Computed values

Compound & Symmetry & Case & Method & Remark & Result \\
\hline
NbO & Pm-3m & -0.5% uniaxial strain along [111] & PBEsol+DMFT & - & largest lasting magnetic moment of any d shell in the paramagnetic regime 0.122 μB; largest instantaneous d-electron local moment 1.582 μB; mass enhancement m*/m 1.131 \\
Sc3Ir2Ni & Cmmm & - & r2SCAN meta-GGA & - & atomic volume 16.3 A^3/atom \\
Zr3S2Se4 & P-3m1 & - & r2SCAN+D3(BJ) & without LO-TO splitting & highest phonon wavenumber at q = 0 (without LO–TO splitting) 328 cm^-1 \\
tetragonal NbZrN & P4/nmm, No. 129 & - & r2SCAN+SOC & - & ΔH$_f$ -0.89 eV per atom \\
orthorhombic BiSbIn$_2$O$_6$ & Pmn2$_1$, No. 31 & ε_[001] = +1%, uniaxial & PET-OMat-S (machine-learned potential) & - & strain energy per atom 0.589 meV atom⁻¹; longitudinal stress in uniaxial tension (+) or compression (−) 1.308 GPa \\
trigonal KCdBiCl$_6$ & P312, No. 149 & - & r2SCAN+SOC & doubtful & m$_h$* (harmonic average over directions) 5.605 m_0 \\
tetragonal TaCo$_2$Ni & P4/mmm, No. 123 & - & GGA-PBEsol & - & electronic density of states near the Fermi level (within about 0.2 eV) 0.632 states/eV per atom; average electron speed at the Fermi level 2.394 10⁵ m/s; spin polarization P close to the Fermi level -51.93 %; G$_H$ 139.4 GPa; aggregate Young's modulus Y (VRH) 355.0 GPa; second-order elastic constant C$_{11}$ 402.5 GPa \\
tetragonal Nb$_3$V$_3$C$_5$N & P4/mmm, No. 123 & - & PBEsol+DMFT & - & largest lasting magnetic moment of any d shell in the paramagnetic regime 1.026 μB; largest instantaneous d-electron local moment 2.001 μB; mass enhancement m*/m 1.604 \\